## gas-phase reaction GeH3(iPr) → GeH3 + iPr
ωB97M-V//PBE0-D3(BJ) results
bond dissociation enthalpy at 298 K: 295.0 kJ/mol
Gibbs energy of reaction at 298 K and 1 bar: 242 kJ/mol
Gibbs energy of reaction at 500 K and 1 bar: 206 kJ/mol
Gibbs energy of reaction at 700 K and 1 bar: 172 kJ/mol

## gas-phase reaction SnMe2(NH2)2 → SnMe(NH2)2 + Me
r²SCAN-D4//PBE0-D3(BJ) results
bond dissociation enthalpy at 298 K: 243.7 kJ/mol

## gas-phase reaction ReO3F → ReO3 + F
ωB97M-V//PBE0-D3(BJ) results
bond dissociation enthalpy at 298 K: 512.4 kJ/mol
Gibbs energy of reaction at 298 K and 1 bar: 468 kJ/mol
Gibbs energy of reaction at 500 K and 1 bar: 438 kJ/mol
Gibbs energy of reaction at 700 K and 1 bar: 409 kJ/mol

## gas-phase reaction GaCl2(Me-amd) → GaCl(Me-amd) + Cl, Me-amd: N,N'-dimethylacetamidinato
ωB97M(2)//PBE0-D3(BJ) results
remark: not checked against measurements
bond dissociation enthalpy at 298 K: 440.6 kJ/mol